Calculated properties

r²SCAN gives Y2Tm4S9 (space group P-1, #2) a heat of formation of -2.38 eV per atom. PBE predicts that Mn2VCl6 (space group R-3) has an E(lowest non-FM order) − E(FM) of -59 meV per magnetic atom. HSE06 predicts that SnVF8 (space group Cmmm) has a calculated minimum vertical gap between the valence and conduction bands of 4.07 eV. r2SCAN+rVV10 gives K2Cr(BO3)2 (space group R-3m) (remark: the magnetic order is undecided) a max. atomic moment of 1.87 μB, a volume magnetization μ_0M of 0.19 T, an absolute value of the spin polarization at E_F of 100 % and an E(lowest non-FM order) − E(FM) of -0.1 meV per magnetic atom. r2SCAN+U+V (U and V by linear response) predicts that MnMgCs2F6 (space group P4/mmm, #123) (element: Mn) has a r2SCAN+U+V max. site moment of 4.29 μB. HSE06 gives Ac3AgSnS7 (space group P21) a calculated E_g of 2.01 eV. r²SCAN gives GdTi3B4O12 (space group R32, #155) a heat of formation of -2.96 eV per atom. HSE06 predicts that HgBa2As2 (space group I4/mmm, #139) has a calculated minimum vertical gap between the valence and conduction bands of 1.08 eV. r²SCAN gives VMg3O4 (space group P4/mmm, #123) a max. atomic moment of 2.12 μB, a volume magnetization μ_0M of 0.00 T and an E(lowest non-FM order) − E(FM) of -259 meV per magnetic atom. r²SCAN gives RuLa2P2 (space group P4/nmm, #129) a volume per atom of 23.9 Å³ per atom. r²SCAN gives sodium perrhenate (space group F-43m, #216) an incompressibility of 16 GPa. PBE predicts that Tl2SbF5 (space group Cmcm, #63) has a volume per atom of 21.7 Å³ per atom. PBE predicts that Bi2Ba2O5 (space group P21/m, #11) has a volume per atom of 22.4 Å³ per atom. r²SCAN gives OsLaRa2O6 (space group Pc, #7) a magnetization M of 0.00 μB/atom. r2SCAN+rVV10 gives AlOHF2 (space group I41/amd, #141) a density of 2.33 g cm⁻³, an E_hull (compound itself excluded from the hull) of 26 meV/atom and an E_coh of 5.10 eV per atom. r²SCAN gives Fe4MnSi3 (space group Cmcm, #63) a volume per atom of 11.7 Å³ per atom.